DFT results

Task: estimate the transition-state theory on optB88-vdW//r²SCAN+rVV10 result for the reaction Ru(EtCp)(dmpd) → Ru(EtCp)* + dmpd* (Ru(EtCp)(dmpd) = (2,4-dimethylpentadienyl)(ethylcyclopentadienyl)ruthenium) at a full inhibitor layer of butanethiol (bound by BuSH → C4H9S* + ½ H2; 5.6 per nm²) on pristine TiN(100) (1.78 nm² periodic slab, gas held at 10 Pa) (remark: not checked against measurements; a surface atom is drawn up, over an unknown barrier; from a constrained structure, not a true saddle; its electronic state is in doubt; the inhibitors move aside, over an unknown barrier; the reference layer relaxed to a lower form; the top may be a constrained point on the way into the layer; with estimated vibrations).
Answer: log10 of the rate constant of the reaction from the adsorbed state in s⁻¹ (250 °C) -65.2